perovskite superlattice with SrTiO3 and SrZrO3 layered parallel to the (110) plane, 1 and 1 cation planes in turn, stress-free, space group P21, pseudocubic axes a ≤ b, single domain at 0 K and fixed strain
functional: DFT-LDA
remark: the same calculation in r2SCAN+rVV10 missed its lab check; the cell is polar, so this may be a frozen ferroelectric's response; omits the quantum motion that keeps real SrTiO3 non-polar
out-of-plane dielectric constant between fields of ±1 MV/cm: 55.8
ΔP⊥ at an out-of-plane field of 1 MV/cm: 4.85 μC/cm²
stored energy density ∫E dP from 0 to 1 MV/cm normal to the layers: 2.44 J/cm³

NaTaO3 with the perovskite structure, (001) film at +3% biaxial strain, space group Cc, pseudocubic axes a ≤ b, single domain at 0 K and fixed strain
functional: DFT-LDA
remark: the same calculation in r2SCAN+rVV10 missed its lab check; the cell is polar, so this may be a frozen ferroelectric's response; the soft mode is very sensitive to the pseudopotentials
through-thickness large-signal dielectric constant κ for a ±1 MV/cm field swing: 61.6
through-thickness polarization induced by a 1 MV/cm field (polarity with the weaker response): 5.27 μC/cm²
stored energy density at an out-of-plane field of 1 MV/cm in the stiffer direction: 2.59 J/cm³

(001) MgO/BeO superlattice in the rock-salt structure, 3 and 1 cation planes in turn, stress-free, space group P21, pseudocubic axes a ≤ b, single domain at 0 K and fixed strain
functional: GGA-PBEsol
remark: not checked against measurements; functionals give different space groups; r2SCAN+rVV10 misses the rise in permittivity seen in real (Be,Mg)O films
out-of-plane dielectric constant between fields of ±1 MV/cm: 17.8
ΔP⊥ at an out-of-plane field of 1 MV/cm: 1.49 μC/cm²
stored energy density ∫E dP from 0 to 1 MV/cm normal to the layers: 0.74 J/cm³

rutile TiO2 with 2 La for Ti and 1 O vacancy in 16 formula units, lowest arrangement found, stress-free, space group P1, the ideal rutile cell's axes a ≤ b, single domain at 0 K and fixed strain
functional: DFT-LDA
remark: the same calculation in r2SCAN+rVV10 missed its lab check; the rutile cell is partly reconstructed; the rutile cell can't hold a distortion that may lower it; the cell is polar, so this may be a frozen ferroelectric's response; undoped rutile TiO2 comes out much too soft
relative permittivity εr in the c direction from the D–E chord between ±1 MV/cm: 107
field-induced polarization at 1 MV/cm along c (stiffer field polarity): 7.74 μC/cm²
dielectric energy density at 1 MV/cm along the stiffer of the ±c directions: 3.74 J/cm³
field-induced polarisation along c at 1 MV/cm, softer sense: 10.96 μC/cm²
ESD at 1 MV/cm (along c, softer polarity): 5.99 J/cm³

rutile TiO2 with 2 Al for Ti and 1 O vacancy in 8 formula units, lowest arrangement found, (001) film clamped to the lattice of RuO2, space group Cm, the ideal rutile cell's axes a ≤ b, single domain at 0 K and fixed strain
functional: DFT-LDA
remark: the same calculation in r2SCAN+rVV10 missed its lab check; undoped rutile TiO2 comes out much too soft
through-thickness large-signal dielectric constant κ for a ±1 MV/cm field swing: 62.7
through-thickness polarization induced by a 1 MV/cm field (polarity with the weaker response): 5.27 μC/cm²
stored energy density at an out-of-plane field of 1 MV/cm in the stiffer direction: 2.57 J/cm³

(110) SrO/BaO superlattice in the rock-salt structure, 2 and 1 cation planes in turn, stress-free, space group Immm, pseudocubic axes a ≤ b, single domain at 0 K and fixed strain
functional: GGA-PBEsol
remark: not checked against measurements
out-of-plane dielectric constant between fields of ±1 MV/cm: 29.5
ΔP⊥ at an out-of-plane field of 1 MV/cm: 2.52 μC/cm²
stored energy density ∫E dP from 0 to 1 MV/cm normal to the layers: 1.26 J/cm³

rutile-structured TiO2 with Ti-site co-substitution of 1 Ga and 1 V per 8-f.u. supercell, lowest-energy configuration found, relaxed to zero stress, space group P1, ideal rutile axes with a ≤ b, single domain at 0 K and constant strain
functional: r2SCAN+rVV10 with PBEsol's Born charges and ε∞
remark: this method missed its lab check; the cell is polar, so this may be a frozen ferroelectric's response; undoped rutile TiO2 comes out much too soft
relative permittivity εr in the c direction from the D–E chord between ±1 MV/cm: 67.2
field-induced polarization at 1 MV/cm along c (stiffer field polarity): 5.85 μC/cm²
dielectric energy density at 1 MV/cm along the stiffer of the ±c directions: 2.92 J/cm³
field-induced polarisation along c at 1 MV/cm, softer sense: 5.86 μC/cm²
ESD at 1 MV/cm (along c, softer polarity): 2.94 J/cm³

(Ta, N) co-substituted perovskite SrTiO3 (1 Ta on Ti sites and 1 N on O sites per 4 formula units), lowest-energy configuration found, zero stress, space group P4, pseudocubic axes a ≤ b ≤ c, single-domain response at 0 K and constant strain
functional: GGA-PBEsol
remark: the same calculation in r2SCAN+rVV10 missed its lab check; the cell is polar, so this may be a frozen ferroelectric's response; omits the quantum motion that keeps real SrTiO3 non-polar
dielectric constant along b between fields of ±1 MV/cm: 153
ΔPb from 0 to 1 MV/cm (E ∥ b): 13.46 μC/cm²
stored energy density at 1 MV/cm along the b axis: 5.64 J/cm³